{"formula": "CO2", "sg": "#136", "case": "initial structure: P41212", "xc": "r2SCAN+D3(BJ)-ATM", "total energy with respect to the P42/mnm structure [meV per atom]": 0.00}
{"formula": "CSe2", "sg": "#64", "xc": "PET-OMat-S+D3(BJ) (machine-learned potential)", "remark": "doubtful: it relaxed to a cell whose proportions differ from the given one's by over 8%", "total energy with respect to the P42/mnm structure [meV per atom]": -11.90}